At the RPBE on r2SCAN geometries level, iridium diffusion via vacancies in cubic HfC (space group Fm-3m, cubic) (substitutional on the C site, paired with V_C) (remark: not checked against measurements; activation energies built on it missed their lab check) shows a migration barrier (in all three dimensions) of 3.09 eV and a top of the highest hop in which the guest moves (above the lowest guest-vacancy pair) of 1.29 eV.
At the DFT-r2SCAN level, interstitial Br in Mo3Si (space group Pm-3n) (most stable site, Br next to 1 Si and 3 Mo, host Si displaced off the lattice sites) shows a shortest Br-Si distance of 2.14 Å, a shortest Br-Mo distance of 2.33 Å and a distance of Br from the nearest ideal Si site (a vacated one) of 1.40 Å.
According to r2SCAN + transition-state theory with a kT/h prefactor, missing O atom near the interface of a SiO2 film on Ge(001) (0.5 Å into the amorphous SiO2 from interface 1, total charge +1, reaction: Si-H-Ge → Si-Ge + H on a nearby anion) (remark: one path at one site in one model; not checked against measurements) has a log10 of the zero-point-corrected forward rate per second (at 125 °C) of -8.4 and a log10 of the zero-point-corrected forward rate per second (at 400 °C) of 0.6.
At the r2SCAN+rVV10 level, the reaction Si2H5* → SiH(SiH3)* + H* (decomposition of an adsorbed fragment; the group's H moves to a surface Ge atom that is bonded to its site, and its Si atom bonds to a surface Ge atom that is bonded to its site) at neighbouring atoms of two dimers in one row (Ge-Si2H5 and Ge-H) on Ge(001)-(2×1), bare except at the reaction site (cell cross-section 2.56 nm² parallel to the surface) shows a H-Ge distance at the transition state (a bond that the reaction forms) of 1.60 Å, a Si-Ge distance at the transition state (a bond that the reaction forms) of 2.59 Å, a Si-H distance at the transition state (a bond that the reaction breaks) of 2.20 Å and a lower bound on the transition state's imaginary frequency of 263 cm-1.
At the optB86b-vdW on r2SCAN geometries level, Cr dissolved in orthorhombic IrSi (space group Pnma, orthorhombic) (chemical-potential range limited by precipitation of the pure elements or by vacancies forming spontaneously, without other compounds as competing phases) (remark: not checked against measurements) shows an equilibrium activation energy of diffusion as an interstitial, from its most stable site (Ir-rich) of 2.69 eV and an equilibrium activation energy of diffusion as an interstitial, from its most stable site (Si-rich) of 3.99 eV.
According to DFT-HSE06, N on O's site next to a vacancy of Ga in β-Ga2O3 (space group C2/m) (on the Ga site with 4 O neighbours at a mean 1.84 Å and the O site with 3 Ga neighbours at a mean 1.87 Å, net spin 2 μB at charge 0 and 1 μB at charge -1) (remark: one charge is never the lowest (negative U); the host also self-traps holes; such values missed their lab check) has an emission width at 0 K (hole capture at charge -1) of 0.53 eV.
At the HSE06 ΔSCF on r2SCAN+rVV10 geometries level, a Zr atom (bonded to 3 N and 5 C, and to 2 O of the surface) of intact adsorbed ZrCp(NMe2)3 on clean (-111) face of HfO2 in the monoclinic phase (coverage 0.76 × 10¹⁴ cm⁻²) (remark: its lab check passed, but had no case like this; its calibration, in a metal, may not carry over; less sure for a transition metal in a compound) shows a core-level Zr 3d5/2 binding energy (from the vacuum level of the adsorbate-free surface, calibrated to one measured line) of 186.17 eV.
According to r2SCAN on r2SCAN+rVV10 geometries, adsorbed atomic H on clean Cu(100) surface (coverage 0.99 × 10¹⁴ cm⁻²) has a work function with the adsorbate of 4.59 eV.